DFT results

According to DFT (r2SCAN), the recoil ejection of SiI from the surface of H/Si(100)-(2×1) (1 H per dimer atom, then H → I at 0.8 nm⁻²) (SiI recoiling as a unit along the outward normal, bound to the surface by 3 Si–Si bonds, its Si initially 2.29 Å below the uppermost atom, 1.18 nm² supercell at 0 K) has a mean length of its Si-Si bonds to the surface (before the kick) of 2.37 Å, a Si-I bond length within the group (before the kick) of 2.48 Å and a total Bader charge of the group (before the kick) of -0.19 e.